DFT-PBEsol predicts that O grain boundary diffusion along the Σ9 (221)[1-10] symmetric tilt boundary in fcc Cu (remark: the same calculation in r2SCAN missed its lab check) has a segregation energy relative to the most stable site in bulk Cu (negative = favourable) of -0.98 eV.